Calculated properties

crystal  symmetry  theory  result
monoclinic TiTeSe  C2/m, No. 12  r2SCAN+rVV10  average atomic basin volume of titanium from Bader analysis 10.2 Å3; average atomic basin volume of tellurium from Bader analysis 35.4 Å3; average atomic basin volume of selenium from Bader analysis 28.9 Å3
triclinic FeP3O9  P-1, No. 2  r2SCAN+U  average atomic basin volume of iron from Bader analysis 7.6 Å3; average atomic basin volume of phosphorus from Bader analysis 2.9 Å3; average atomic basin volume of oxygen from Bader analysis 15.5 Å3